Computed values

With r2SCAN meta-GGA, we obtain for Pd3Al in I4/mmm a theoretical band gap of 0.00 eV.

Calculations on MgZnSiO4 in Pnma (ion: Mn2+, site: Zn) with r2SCAN+U, scaled to measurement yield an energy of Mn²⁺'s emission from r2SCAN+U of 1.73 eV.

Calculations on MnGa₃ (112) in P4₂/mnm with r2SCAN meta-GGA yield a surface energy of 0.92 J/m2.

With r2SCAN meta-GGA, we obtain for CuCd₂ZnS₄ (102) in I4̄2m a surface energy of 0.45 J/m2.

With r2SCAN meta-GGA, we obtain for ScRhO₃ in Ibca a volume of 11.4 Å³/atom.

Calculations on HgZn₂Si₃As₆ in I2₁2₁2₁ with r2SCAN meta-GGA yield a binding energy of a hydrogen-like donor of 4.8 meV, an orbital radius of a hydrogen-like donor of 100.4 Å and a static permittivity that screens a point charge of 14.8.

Calculations on Li5Ba6Cu5MgGe4Si2S24 in P2 with r2SCAN meta-GGA yield a volume of 22.7 Å³/atom.

Calculations on In₄SnS₈ (stannum indium sulfide) in R3m with HSE06 hybrid DFT yield a theoretical band gap of 1.33 eV. When In4SnS8 (cubic, Fd-3m) is measured, the optical gap is 2.08 eV (powder, 298 K, diffuse reflectance Tauc plot).

With r2SCANh, we obtain for VS in P21/m a theoretical band gap of 1.90 eV.

Calculations on In₃₄WN₃₆ (101̄0) in P3 with r2SCAN meta-GGA (remark: may be polar) yield a surface energy of 1.58 J/m2.

With r2SCAN meta-GGA, we obtain for Rb3AsSe4 in Pnma a density of 3.81 g/cm³, an energy above competing phases of -33 meV/atom and a cohesive energy of 2.89 eV/atom.

Calculations on Ca₆Cd₂As₂S₅ in R3̄m with HSE06 hybrid DFT yield a theoretical least direct gap of 2.13 eV.

With r2SCAN meta-GGA, we obtain for Ba15Ti16N32 in P4mm a magnetic moment of 0.00 μB/atom.

With r2SCAN meta-GGA, we obtain for a neutral Fe vacancy in Fe2Pt5 in C2/c a change of the net moment by a vacancy of -2.77 μB.

Calculations on CsSc₈Te₁₀ in Pmm2 with r2SCAN meta-GGA yield a volume of 31.1 Å³/atom.

Calculations on Zr₂ZnGa₅ (118) in I4/mmm with r2SCAN meta-GGA yield a work function of 4.28 eV.